Calculated properties

At the r2SCAN+rVV10 level, CaBiI3 (calcium bismuth iodide) (space group #11) shows a net spin moment of 0.00 μB/atom.
At the r2SCAN+rVV10 level, CuZn2GaTe4 (space group I-4) shows a net spin moment of 0.00 μB/atom.
According to r2SCAN, FeCr5S8 (iron chromium sulfide) (space group #12) has a net spin moment of 0.86 μB/atom.
According to PBE, MgV2H6 (magnesium vanadium hydride) (space group #166) has a net spin moment of 0.00 μB/atom.
At the r2SCAN level, LiInSe2 (space group R-3m) shows a net spin moment of 0.00 μB/atom.
At the r2SCAN level, Lu2Mo2C3 (space group C2/m) shows a net spin moment of 0.00 μB/atom.
At the r2SCAN+U level, MnPdO3 (manganese palladium oxide) (space group #148) shows a net spin moment of 0.20 μB/atom.
At the r2SCAN level, Lu2NbO5(OH) (space group #13) shows a net spin moment of 0.00 μB/atom.